Computed values

An Y dopant on a La site (site 1 of 3) in intermetallic La5Ru2Ga (Fmmm) (1/20 substitution) was studied in PET-OMat-S (machine-learned potential), where its energy of substitution equals -0.10 eV.